DFT results

The (100) facet of NiIrY2 (P21/m, monoclinic) (film thickness 5.2 Å) was studied in PET-OMat-S (machine-learned potential), where its surface energy σ equals 0.81 J/m2.
The (11-20) facet of HgCaO2 (P63/mmc, hexagonal) (film thickness 7.1 Å) was studied in SOGGA (remark: doubtful: it includes the strain energy of another functional's geometry), where its surface energy σ equals 0.59 J/m2.